Computed values

MnNi2Al3 in P4/mmm, (100) surface, ending in half a plane of MnNi2 over 3 Al by r2SCAN → half the trace of the surface stress tensor (tensile positive) 1.9 N/m
CuGa3As2Se2 in P-4m2, (114) surface, ending in CuGa3As2Se2 over CuGa3As2Se2 by r2SCAN → half the trace of the surface stress tensor (tensile positive) 0.5 N/m
rock-salt LaTe in Fm-3m, (111) surface, ending in half a plane of La over Te by r2SCAN+rVV10 → half the trace of the surface stress tensor (tensile positive) 0.1 N/m
HoPo in Fm-3m, (100) surface, ending in HoPo over HoPo by r2SCAN+rVV10 → half the trace of the surface stress tensor (tensile positive) 4.2 N/m
GaMnSe$_{3}$ (102) surface in No. 62, outermost layer Se, subsurface Se by r2SCAN → half the trace of the surface stress tensor (tensile positive) 0.6 N/m
F$_{5}$OTi$_{2}$ (101) surface in No. 139, outermost layer half a plane of F, subsurface Ti by r2SCAN → half the trace of the surface stress tensor (tensile positive) 0.0 N/m
FeSb$_{2}$ (iron diantimonide) in No. 58, (110) surface, outermost layer Sb, subsurface Sb and 2 Fe by r2SCAN → half the trace of the surface stress tensor (tensile positive) 1.6 N/m
CoIr$_{3}$ (001) surface in No. 12, outermost layer half a plane of Co, subsurface Ir by r2SCAN → half the trace of the surface stress tensor (tensile positive) 1.8 N/m
Ba$_{2}$Cu$_{2}$IrO$_{6}$ (10$\bar{1}$1) surface in No. 166, outermost layer Cu, subsurface BaO$_{3}$ by r2SCAN → half the trace of the surface stress tensor (tensile positive) -1.2 N/m
RuSn$_{2}$ (100) surface in No. 140, outermost layer Sn, subsurface Ru by r2SCAN → half the trace of the surface stress tensor (tensile positive) 0.1 N/m
C$_{5}$NbZr$_{5}$ (001) surface in No. 12, outermost layer half a plane of Zr, subsurface ZrC by r2SCAN → half the trace of the surface stress tensor (tensile positive) 1.3 N/m
MoSi2-type Ti2Zn in I4/mmm, (103) surface, ending in Ti2Zn over Ti2Zn by r2SCAN → half the trace of the surface stress tensor (tensile positive) 1.7 N/m
ZnTa2O6 in P42/mnm, (001) surface, ending in half a plane of ZnO2 over Ta by r2SCAN → half the trace of the surface stress tensor (tensile positive) -2.3 N/m
PtYZn (001) surface in No. 62, outermost layer Y, subsurface Pt by r2SCAN → half the trace of the surface stress tensor (tensile positive) 0.6 N/m
Y3PTe2 in C2/m, (001) surface, ending in half a plane of Te over 3 Y by r2SCAN+rVV10 → half the trace of the surface stress tensor (tensile positive) 1.0 N/m
rhombohedral arsenic telluride (01$\bar{1}$11) surface, outermost layer Te, subsurface As by r2SCAN+rVV10 → half the trace of the surface stress tensor (tensile positive) 0.2 N/m
B20 PtAl in P213, (100) surface, ending in PtAl over PtAl by r2SCAN → half the trace of the surface stress tensor (tensile positive) 1.9 N/m
CrNbP (001) surface in No. 62, outermost layer Nb, subsurface P by r2SCAN → half the trace of the surface stress tensor (tensile positive) 1.3 N/m
ordered Mg$_{0.2}$Cd$_{0.8}$Se (11$\bar{2}$0) surface in No. 160, outermost layer MgCd$_{4}$Se$_{5}$, subsurface MgCd$_{4}$Se$_{5}$ by r2SCAN+rVV10 → half the trace of the surface stress tensor (tensile positive) 0.3 N/m
ordered ZrSb$_{0.5}$P$_{0.5}$ (0001) surface in No. 194, outermost layer half a plane of Sb, subsurface Zr by r2SCAN → half the trace of the surface stress tensor (tensile positive) 2.2 N/m
EuHg in Pm-3m, (100) surface, ending in half a plane of Hg over Eu by r2SCAN → half the trace of the surface stress tensor (tensile positive) 0.1 N/m
monoclinic wolframite scandium niobate (011) surface, outermost layer O, subsurface Sc by r2SCAN → half the trace of the surface stress tensor (tensile positive) 0.8 N/m
PtS$_{8}$Ti$_{4}$ (31$\bar{2}$) surface in No. 12, outermost layer half a plane of Pt, subsurface 2 S by r2SCAN → half the trace of the surface stress tensor (tensile positive) 0.2 N/m
CuIn$_{3}$P$_{2}$Te$_{2}$ (114) surface in No. 115, outermost layer CuIn$_{3}$P$_{2}$Te$_{2}$, subsurface CuIn$_{3}$P$_{2}$Te$_{2}$ by r2SCAN+rVV10 → half the trace of the surface stress tensor (tensile positive) 0.4 N/m